Calculated properties

According to TM, Sn2S3Te (Pmc21) has a density of states within about 0.4 eV of the Fermi energy of 0.122 states/eV per atom.
At the TPSSh level, P_N (next to 2 Al and 2 Sc) in Sc₅Al₃N₈ (P-4, tetragonal) (substitution level 1/16) shows a calculated largest Eg near the Fermi energy of 2.693 eV and a calculated electronic gap between occupied and empty levels of 2.693 eV.